[Sn(NO3)(OH)(H2O)](aq), roughly pyramidal, with the ion at the apex, singlet, ligand bound by 2 O; ligand, in any protonation state: nitrate by ωB97M-V/SMD//B3LYP-D4 with no outer waters => HOMO energy -9.699 eV, energy of the lowest unoccupied molecular orbital (which may be diffuse) 0.463 eV, solvation free energy (continuum model) -107.3 kJ mol⁻¹, dipole moment 12.07 D
aqueous [Sc(C6H4O2)2(H2O)2]⁻, distorted octahedral, singlet, ligand bound by 4 phenolic O; ligand, in any protonation state: catecholate by ωB97M-V/SMD//B3LYP-D4 with no outer waters => HOMO energy -7.250 eV, energy of the lowest unoccupied molecular orbital (which may be diffuse) 0.651 eV, solvation free energy (continuum model) -352.5 kJ mol⁻¹, dipole moment about the center of mass 13.45 D
aqueous [Zr(C4H3O6)(OH)2(H2O)2]⁻ ion, distorted pentagonal bipyramidal, singlet, ligand bound by 1 alcohol O, 1 alcohol OH and 1 carboxyl O, protonated at coordinated alcohol O; ligand, in any protonation state: L-tartrate by ωB97M-V/SMD//B3LYP-D4 with no outer waters => HOMO energy -9.410 eV, energy of the lowest unoccupied molecular orbital (which may be diffuse) 0.709 eV, solvation free energy (continuum model) -367.5 kJ mol⁻¹, dipole moment about the center of mass 15.92 D
[VO(H3SiO4)(H2O)4]⁺ cation in water, distorted octahedral, doublet, ligand bound by 1 O, protonated at O ×3; ligand, in any protonation state: silicate by ωB97M-V/SMD//B3LYP-D4 with no outer waters => HOMO energy -9.964 eV, energy of the lowest unoccupied molecular orbital (which may be diffuse) 0.255 eV, solvation free energy (continuum model) -374.5 kJ mol⁻¹, dipole moment about the center of mass 15.05 D
aqueous [Au(SO4)2]³⁻, linear, singlet, ligand bound by 2 sulfuryl O; ligand, in any protonation state: sulfate by ωB97M-V/SMD//B3LYP-D4 with no outer waters => HOMO energy -9.097 eV, energy of the lowest unoccupied molecular orbital (which may be diffuse) 0.947 eV, solvation free energy (continuum model) -1560.3 kJ mol⁻¹, dipole moment about the center of mass 0.66 D
aqueous [Cr(NO3)2(H2O)4]⁺, octahedral, quartet, ligand bound by 2 O; ligand, in any protonation state: nitrate by ωB97M-V/SMD//B3LYP-D4 with no outer waters => HOMO energy -11.112 eV, energy of the lowest unoccupied molecular orbital (which may be diffuse) -0.363 eV, solvation free energy (continuum model) -441.2 kJ mol⁻¹, dipole moment about the center of mass 22.97 D
[WO2F(OH)3]³⁻ in aqueous solution, distorted octahedral, S = 1/2 by ωB97M-V/SMD//B3LYP-D4 with no outer waters => HOMO energy -5.466 eV, energy of the lowest unoccupied molecular orbital (which may be diffuse) 1.108 eV, solvation free energy (continuum model) -1963.9 kJ mol⁻¹, dipole moment about the center of mass 5.46 D
[Ba(C6H6O7)(H2O)8](aq), distorted bicapped square antiprismatic, singlet, ligand bound by 1 alcohol OH and 1 carboxyl O, protonated at carboxyl O and coordinated alcohol O; ligand, in any protonation state: citrate by ωB97M-V/SMD//B3LYP-D4 with no outer waters => HOMO energy -9.856 eV, energy of the lowest unoccupied molecular orbital (which may be diffuse) 0.338 eV, solvation free energy (continuum model) -337.9 kJ mol⁻¹, dipole moment 27.21 D
aqueous [TaO(C2H4NO2)2(OH)2]⁻, pentagonal bipyramidal, singlet, ligand bound by 2 amine N and 2 carboxyl O; ligand, in any protonation state: glycinate by ωB97M-V/SMD//B3LYP-D4 with no outer waters => HOMO energy -9.999 eV, energy of the lowest unoccupied molecular orbital (which may be diffuse) 0.859 eV, solvation free energy (continuum model) -330.0 kJ mol⁻¹, dipole moment about the center of mass 4.09 D
aqueous [Ni(C6H5N3)2(H2O)4]²⁺, octahedral, triplet, ligand bound by 2 ring N, protonated at ring N ×2; ligand, in any protonation state: benzotriazole by ωB97M-V/SMD//B3LYP-D4 with no outer waters => HOMO energy -9.280 eV, energy of the lowest unoccupied molecular orbital (which may be diffuse) 0.150 eV, solvation free energy (continuum model) -723.6 kJ mol⁻¹, dipole moment about the center of mass 10.46 D
[Cr(SO4)(OH)(H2O)4](aq), octahedral, quartet, ligand bound by 1 sulfuryl O; ligand, in any protonation state: sulfate by ωB97M-V/SMD//B3LYP-D4 with no outer waters => HOMO energy -10.063 eV, energy of the lowest unoccupied molecular orbital (which may be diffuse) 0.505 eV, solvation free energy (continuum model) -288.8 kJ mol⁻¹, dipole moment 23.39 D
aqueous [In(CN)(H2O)5]²⁺, octahedral, singlet, ligand bound by 1 C; ligand, in any protonation state: cyanide by ωB97M-V/SMD//B3LYP-D4 with no outer waters => HOMO energy -12.198 eV, energy of the lowest unoccupied molecular orbital (which may be diffuse) 0.052 eV, solvation free energy (continuum model) -1059.3 kJ mol⁻¹, dipole moment about the center of mass 17.38 D
aqueous [TeO(C2HO4)2(OH)3]⁻ ion, octahedral, singlet, ligand bound by 2 carboxyl O, protonated at carboxyl O ×2; ligand, in any protonation state: oxalate by ωB97M-V/SMD//B3LYP-D4 with no outer waters => HOMO energy -10.595 eV, energy of the lowest unoccupied molecular orbital (which may be diffuse) -0.803 eV, solvation free energy (continuum model) -280.1 kJ mol⁻¹, dipole moment about the center of mass 9.68 D
aqueous [Co(C7H5O2)(H2O)5]⁺, octahedral, quartet, ligand bound by 1 carboxyl O; ligand, in any protonation state: benzoate by ωB97M-V/SMD//B3LYP-D4 with no outer waters => HOMO energy -9.508 eV, energy of the lowest unoccupied molecular orbital (which may be diffuse) 0.465 eV, solvation free energy (continuum model) -326.9 kJ mol⁻¹, dipole moment about the center of mass 15.30 D
[Cd(C4H5O6)(H2O)6]⁺ cation in water, capped trigonal prismatic, singlet, ligand bound by 1 carboxyl O, protonated at alcohol O ×2 and carboxyl O; ligand, in any protonation state: L-tartrate by ωB97M-V/SMD//B3LYP-D4 with no outer waters => HOMO energy -10.214 eV, energy of the lowest unoccupied molecular orbital (which may be diffuse) 0.392 eV, solvation free energy (continuum model) -372.0 kJ mol⁻¹, dipole moment about the center of mass 14.78 D
aqueous [Mg(C3H3O4)(H2O)4]⁺, octahedral, singlet, ligand bound by 2 carboxyl O, protonated at carboxyl O; ligand, in any protonation state: malonate by ωB97M-V/SMD//B3LYP-D4 with no outer waters => HOMO energy -10.229 eV, energy of the lowest unoccupied molecular orbital (which may be diffuse) 0.433 eV, solvation free energy (continuum model) -413.1 kJ mol⁻¹, dipole moment about the center of mass 20.49 D
[Cr(C2H4NO2)(OH)(H2O)3]⁺ cation in water, octahedral, quartet, ligand bound by 1 amine N and 1 carboxyl O; ligand, in any protonation state: glycinate by ωB97M-V/SMD//B3LYP-D4 with no outer waters => HOMO energy -9.904 eV, energy of the lowest unoccupied molecular orbital (which may be diffuse) 0.445 eV, solvation free energy (continuum model) -395.0 kJ mol⁻¹, dipole moment about the center of mass 10.14 D
aqueous [Au(C10H13N2O8)(OH)]⁻ ion, distorted square pyramidal, singlet, ligand bound by 2 amine N and 2 carboxyl O, protonated at carboxyl O; ligand, in any protonation state: ethylenediaminetetraacetate by ωB97M-V/SMD//B3LYP-D4 with no outer waters => HOMO energy -8.951 eV, energy of the lowest unoccupied molecular orbital (which may be diffuse) -1.024 eV, solvation free energy (continuum model) -348.8 kJ mol⁻¹, dipole moment about the center of mass 15.59 D
[Mn(C3H4N2)2(H2O)4]²⁺(aq), octahedral, sextet, ligand bound by 2 ring N, protonated at ring N ×2; ligand, in any protonation state: imidazole by ωB97M-V/SMD//B3LYP-D4 with no outer waters => HOMO energy -9.149 eV, energy of the lowest unoccupied molecular orbital (which may be diffuse) 0.432 eV, solvation free energy (continuum model) -729.1 kJ mol⁻¹, dipole moment about the center of mass 6.03 D
[Pt(C2H4NO2)(OH)3(H2O)](aq), octahedral, singlet, ligand bound by 1 amine N and 1 carboxyl O; ligand, in any protonation state: glycinate by ωB97M-V/SMD//B3LYP-D4 with no outer waters => HOMO energy -10.104 eV, energy of the lowest unoccupied molecular orbital (which may be diffuse) 0.267 eV, solvation free energy (continuum model) -177.1 kJ mol⁻¹, dipole moment 11.66 D
[VO(C4H4O6)(H2O)3](aq), distorted octahedral, doublet, ligand bound by 1 alcohol O and 1 carboxyl O, protonated at alcohol O and carboxyl O; ligand, in any protonation state: L-tartrate by ωB97M-V/SMD//B3LYP-D4 with no outer waters => HOMO energy -9.590 eV, energy of the lowest unoccupied molecular orbital (which may be diffuse) 0.470 eV, solvation free energy (continuum model) -237.5 kJ mol⁻¹, dipole moment 18.28 D
WO3(C3H4O3)²⁻ ion in water solution, distorted trigonal bipyramidal, singlet, ligand bound by 1 alcohol O and 1 carboxyl O; ligand, in any protonation state: L-lactate by ωB97M-V/SMD//B3LYP-D4 with no outer waters => HOMO energy -9.558 eV, energy of the lowest unoccupied molecular orbital (which may be diffuse) 1.057 eV, solvation free energy (continuum model) -840.2 kJ mol⁻¹, dipole moment about the center of mass 6.36 D
[PtI(H2O)3]⁺ cation in water, SP-4 geometry, singlet spin state by ωB97M-V/SMD//B3LYP-D4 with no outer waters => HOMO energy -8.997 eV, energy of the lowest unoccupied molecular orbital (which may be diffuse) -0.381 eV, solvation free energy (continuum model) -343.3 kJ mol⁻¹, dipole moment about the center of mass 13.65 D